First-principles data

Q: What does DFT-PBEsol give for MgPb₂Se₅Sn₂ in Cm?
A: The alloy formation enthalpy from the C2/m parent compounds MgPb₄Se₅ and MgSn₄Se₅ is 1.821 meV atom⁻¹.

Q: What does DFT-r2SCAN give for MgPbSe₅Sn₃ in Cm?
A: The alloy formation enthalpy from the C2/m parent compounds MgPb₄Se₅ and MgSn₄Se₅ is 1.222 meV atom⁻¹.

Q: What does r2SCANh give for MgPb₃Se₅Sn in Cm (remark: doubtful: it includes the strain energy of another functional's geometry)?
A: The alloy formation enthalpy from the C2/m parent compounds MgPb₄Se₅ and MgSn₄Se₅ is -1.504 meV atom⁻¹.